{"compound": "tetragonal Ga5PAs2Sb2 (100)", "space_group": "No. 119", "system": "8.2 Å thick layer", "method": "HSE", "calculated smallest direct gap [eV]": 1.172}